Simulation summary

Ga dangling bond with N_3 back-bonding and an added O, near the Si$_{3}$N$_{4}$/GaN interface on the polar faces, 0.6 Å deep in GaN, interface 1, Ga-face (0001) GaN/Si$_{3}$N$_{4}$ / HSE (remark: one site in one model; the glass itself may hold the carrier; a lower structure may be missing; the passivant also bonds to other atoms; the defect moves or rebonds away from this site; this method missed its lab check) / +1/-1 trap level above the GaN valence band edge: 0.99 eV
interstitial O near SiO$_{2}$-covered polar faces of GaN, 5.1 Å into the GaN from interface 2, the N face, (000-1), of GaN against SiO2, bonded to 4 Ga at charge +2, bonded to 3 Ga at charge -2 / HSE (remark: one site in one model; a metastable level; this method missed its lab check) / -1/-2 trap level above the GaN valence band edge: 2.21 eV / (-1/-2) charge transition level below the CBM of GaN: 1.00 eV / (-1/-2) charge transition level above the VBM of amorphous SiO$_{2}$: 3.29 eV / separation between the amorphous SiO$_{2}$ conduction-band edge and the -1/-2 trap level, E$_{C}$ − E$_{t}$: 4.19 eV